DFT results

Si$_{0.75}$Ge$_{0.25}$ (001) 2x1, clean, fully strained to Si, in-plane strain −1.0%, reaction AsH3(g) → AsH2* + H* (dissociative adsorption; AsH2 goes to the Si atom and H to the Ge atom) at the two atoms of one dimer (bare Si and bare Ge), periodic surface cell, 2.36 nm² by HSE06-D3(BJ)//r2SCAN+rVV10 (remark: r2SCAN+rVV10 missed its lab check on barriers; one random arrangement of the alloy) => E$_a$ from the adsorbed state 0.82 eV, apparent activation energy (TS relative to the separated reactants) -0.37 eV, reverse reaction barrier 1.75 eV